| formula | space group | case | method | ionization energy [eV] |
|---|---|---|---|---|
| Sn4(C2O4)(PO4)2 | P21/c | (001) surface, ending in half a plane of Sn over O, from the bulk band edges | r2SCAN | 6.01 |
| ordered HgSn$_{0.5}$Si$_{0.5}$P$_2$(110) surface | I$\bar{4}$, tetragonal | P-terminated, with HgSn beneath, from the bulk band edges | HSE06 | 5.41 |
| InRbP$_2$O$_7$(001) surface | P2$_1$/c, monoclinic | terminated by half a layer of O, with O beneath, from the bulk band edges | HSE06 | 8.45 |
| Zr$_3$Y$_4$O$_{12}$(10$\bar{2}$) surface | P1, triclinic | terminated by 3 O, with 2 O beneath, from the bulk band edges | HSE06 | 7.06 |
| Ca2P2Se6 | P21/c | (100) surface, ending in Se over Se and Ca, from the bulk band edges | r2SCAN | 5.92 |
| SnMgCu$_2$Te$_4$(110) surface | I$\bar{4}$, tetragonal | terminated by half a layer of Te, with CuMg beneath, from the bulk band edges | HSE06 | 5.73 |
| CuTi$_2$O$_{10}$P$_2$(001) surface | P2$_1$/c, monoclinic | Ti-terminated, with O beneath, from the bulk band edges | HSE06 | 6.86 |
| SrNb2O6 | P21/c | (012) surface, ending in 2 O over SrO2, from the bulk band edges | r2SCAN | 6.53 |
| ZrSr$_6$O$_8$(210) surface | Fm$\bar{3}$m, cubic | O-terminated, with 2 Sr (out of Sr$_2$ZrO$_2$) and O beneath, from the bulk band edges | HSE06 | 4.81 |
| SnSrS$_3$(101) surface | Pnma, orthorhombic | S-terminated, with Sr beneath, from the bulk band edges | r2SCAN | 5.88 |
| BiMgO(AsO4) | P-1 | (01-1) surface, ending in O over O, from the bulk band edges | HSE06 | 8.70 |
| CuRb$_2$Br$_3$(013) surface | Pnma, orthorhombic | terminated by 2 Br, with RbBr beneath, from the bulk band edges | r2SCAN+rVV10 | 4.80 |